Simulation summary

According to DFT (PBEsol), tetragonal AlZn3Ca in I4mm, No. 107 has an electronic DOS in a window of about ±0.2 eV centered on the Fermi energy of 0.416 states/eV per atom, an arithmetic mean of the Voigt and Reuss shear moduli of 33.80 GPa, an aggregate Young's modulus Y (VRH) of 87.50 GPa, a single-crystal elastic constant C11 of 108.8 GPa, a single-crystal elastic constant C12 of 39.38 GPa and a single-crystal elastic constant C13 of 59.82 GPa.
At the DFT (PBEsol) level, the (110) tetragonal Fe4RuTi5 surface in P4/mmm, No. 123 (6.3 Å slab) shows an electronic DOS in a window of about ±0.2 eV centered on the Fermi energy of 1.045 states/eV per atom, a spin polarization near the Fermi level of -33.68 % and a maximum spin magnetic moment on a single atom of 1.101 μB.
According to DFT (PBEsol), the (010) surface of Hf2MoPtSi2 in Pmc21 (15.4 Å film) has an electronic DOS in a window of about ±0.2 eV centered on the Fermi energy of 0.791 states/eV per atom.
At the DFT (PBEsol) level, the (110) surface of YbPtSb in F-43m (9.2 Å film) shows an electronic DOS in a window of about ±0.2 eV centered on the Fermi energy of 5.151 states/eV per atom.
According to GAM, the (100) tetragonal In3CuLa surface in I4mm, No. 107 (9.0 Å slab) (remark: doubtful) has an electronic DOS in a window of about ±0.2 eV centered on the Fermi energy of 0.744 states/eV per atom.
At the DFT (PBEsol) level, a thin film exposing the (10-10) face of Bi2Sn3PdSr3 (film thickness ~14 Å, plane indexed on the ordered lattice, Ca replacing the outermost Sr atoms) shows an electronic DOS in a window of about ±0.2 eV centered on the Fermi energy of 0.338 states/eV per atom.
According to hybrid DFT (HSE06), rhombohedral InScTe2 in R-3m, No. 166 has an electronic DOS in a window of about ±0.2 eV centered on the Fermi energy of 0.153 states/eV per atom and an average electron speed at the Fermi level of 3.119 10⁵ m/s.
According to hybrid DFT (HSE06), a (111) film of Ir3Rh (about 9 Å thick, with Co for the outermost Rh) has an electronic DOS in a window of about ±0.2 eV centered on the Fermi energy of 0.800 states/eV per atom, a spin polarization near the Fermi level of 2.73 % and a maximum spin magnetic moment on a single atom of 2.431 μB.
At the DFT (r2SCAN) level, the (010) orthorhombic AlPt3Fe2 surface in Cmmm, No. 65 (17.5 Å slab) shows an electronic DOS in a window of about ±0.2 eV centered on the Fermi energy of 0.500 states/eV per atom, a spin polarization near the Fermi level of -48.38 % and a maximum spin magnetic moment on a single atom of 3.309 μB.
At the WC level, Y6In2N in Fm-3m shows an electronic DOS in a window of about ±0.2 eV centered on the Fermi energy of 0.760 states/eV per atom.
According to DFT (r2SCAN), ScZrIn in P63/mmc (remark: doubtful: the cells may differ in a second way, such as a distortion that only some of them made, so their differences needn't come from the stated change) has an electronic DOS in a window of about ±0.2 eV centered on the Fermi energy of 1.343 states/eV per atom.
At the DFT (PBEsol) level, cubic MoV2Ti in F-43m, No. 216 shows an electronic DOS in a window of about ±0.2 eV centered on the Fermi energy of 1.764 states/eV per atom and an average electron speed at the Fermi level of 3.618 10⁵ m/s.
At the DFT (r2SCAN) level, the (110) cubic SnIrRuMg surface in F-43m, No. 216 (4.4 Å slab) shows an electronic DOS in a window of about ±0.2 eV centered on the Fermi energy of 1.032 states/eV per atom.
According to hybrid DFT (HSE06), the (010) orthorhombic VTi2Si3 surface in Amm2, No. 38 (7.5 Å slab) has an electronic DOS in a window of about ±0.2 eV centered on the Fermi energy of 0.405 states/eV per atom.
At the hybrid DFT (HSE06) level, the (11-20) trigonal InZn2Sb2 surface in P-3m1, No. 164 (8.6 Å slab) shows an electronic DOS in a window of about ±0.2 eV centered on the Fermi energy of 0.282 states/eV per atom.
According to DFT-LDA, the (10-10) hexagonal PtTi6Ge2 surface in P-62m, No. 189 (18.6 Å slab) has an electronic DOS in a window of about ±0.2 eV centered on the Fermi energy of 1.201 states/eV per atom.